Simulation summary

* CHNH2(ads) on IrSi(011) (b < a < c setting) with outermost Si layer: rev-vdW-DF2 Bader charge on the adsorbate (net) -0.87 e, ΔΦ upon adsorption (1 adsorbate per 1.57 nm²) -0.61 eV, maximum harmonic vibrational wavenumber of the adsorbate 3365 1/cm
* a regular Si-O bond near the interface of SiO2 on the polar faces of 4H-SiC, 0.1 Å into the amorphous SiO2 from interface 1, the Si face, (0001), of 4H-SiC against SiO2, total charge 0, reaction: Si-O + H2 → Si-H + H-O: HSE06 + transition-state theory with a kT/h prefactor (remark: one path at one site in one model; the reactants have a lower arrangement; not checked against measurements) log10 of the ZPE-corrected forward rate constant in s⁻¹ at 125 °C -2.3, log10 of the ZPE-corrected forward rate constant in s⁻¹ at 400 °C 4.1
* Cl + Ca system (two neutral atoms in free space), lowest electronic state found, interaction energy divided by the bare nuclear Coulomb repulsion: scalar-relativistic r²SCAN (remark: not checked against measurements) screening function φ(1 Å) 0.0171, screening function φ(1.1 Å) 0.0125, screening function φ(1.2 Å) 0.00943, screening function φ(1.3 Å) 0.00709, screening function φ(1.4 Å) 0.00498, screening function φ(1.5 Å) 0.00328
* O vacancy with 2 added F near the a-SiO2/a-InGaZnO4 interface (model 2), depth in a-InGaZnO4 = 3.2 Å, relative to interface 1: HSE06 hybrid DFT (remark: one site in one model; shallow levels aren't counted; includes a wider rearrangement of the stack) Fermi-level-independent charge state in the band gap of amorphous InGaZnO4 0.00 e
* polar orthorhombic (Pca21) ZrO2 with Y on 12.5% of the cation sites and compensating vacancies on 3.12% of the O sites, with the dopants filling adjacent cation planes in turn, normal to the polar phase's b axis, supercell of Zr28Y4O62, σ_ij = 0 for all components: r²SCAN+rVV10 (remark: the polar phase is strongly distorted) mean Born effective charge on Y atoms 4.02 e, mean Born effective charge on Zr atoms 5.30 e, mean Born effective charge on O atoms -2.65 e
* polar o-ZrO2 with 6.25% of the cations replaced by Ti, lattice-matched to the polar phase's (001) plane under -2% biaxial strain, own minimum-energy orientation, cation disorder from a single Zr30Ti2O64 SQS: HSE06 on r²SCAN+rVV10 geometries (remark: not checked against measurements) HOMO offset relative to the polar Pca2_1 film, with levels aligned at the anions -0.04 eV, ΔE_C relative to the polar Pca21 film (aligned at the anions) -0.07 eV
* a single Ir adatom on Ir(111) with Mo in a quarter of its top layer: r²SCAN+rVV10 (remark: not checked against measurements; the added element's arrangement is assumed) adatom migration barrier for hopping in the most favorable direction 0.814 eV
* amorphous indium gallium zinc oxide with an atomic ratio of In:Ga:Zn = 3:1:1, O atom (bonded to 3 In and 1 Zn; 3.28 Å from the defect) at interstitial H (charge +1; as a hydroxyl; nearest metals In at 2.5 Å, Zn at 2.6 Å, In at 2.8 Å, In at 2.8 Å and Zn at 2.8 Å): HSE06 on r²SCAN geometries (remark: such values missed their lab check; a learned potential made the glass; includes a lasting rearrangement of the glass) ¹⁷O C_Q 1.97 MHz
* bare Pt(111), MoCl5 adsorbed on a full inhibitor layer of (dimethylamino)trimethylsilane (bound by SiMe3(NMe2) → SiC5H14N* + ½ H2; 1.8 per nm²), 1.67 nm² cell, gas at 10 Pa: transition-state theory on r²SCAN+rVV10 (remark: not checked against measurements; the inhibitors move aside, over an unknown barrier; with estimated vibrations) log10 of the equilibrium fractional coverage by the intact molecule at 400 °C, ignoring reactions 0.0
* amorphous In-Ga-Zn oxide (In:Ga:Zn = 2:2:1), In atom (neighbours O at 2.15, 2.18, 2.18, 2.18 and 2.31 Å; H at 1.89 Å; nearest metal Ga at 3.02 Å; 1.89 Å from the defect) at interstitial H (charge -1; as H on metal; nearest metals In at 1.9 Å, In at 1.9 Å, Zn at 3.0 Å, Ga at 3.3 Å and In at 3.4 Å): r2SCAN meta-GGA (remark: such values missed their lab check, which had only other elements; a learned potential made the glass; usually not the lowest form at this charge) C_Q(¹¹⁵In) 101 MHz, asymmetry parameter of the nuclear quadrupole interaction 0.29
* gadolinium-doped ZrO2 in the polar Pca2_1 phase, Gd on 6.25% of cation sites with compensating V_O on 1.56% of O sites, lattice-matched to the polar phase's (001) plane under +2% biaxial strain, own minimum-energy orientation, cation disorder from a single Zr30Gd2O63 SQS: DFT-LDA (remark: not checked against measurements) smallest of the three pseudocubic lattice parameters 4.975 Å, second-longest pseudocubic lattice parameter 5.143 Å, longest edge of the pseudocubic cell 5.320 Å
* vapor-phase conversion of RhCl(CO)2 and N2O to RhOCl(CO)2 and N2 via oxygen transfer: ωB97X-D3(BJ) Rh partial charge in the first reactant (Hirshfeld scheme) 0.27 e, r(N-O) for the reacting bond of reactant 2 1.18 Å, Mayer's bond order for the reacting nitrogen-oxygen bond in the second-listed reactant 1.74, q_Hirshfeld(N) at the reaction site in reactant 2 0.22 e